1. monoclinic Eu2Ni2Al3 (C2/m, monoclinic): DFT-r2SCAN average volume per atom 19.4 A^3/atom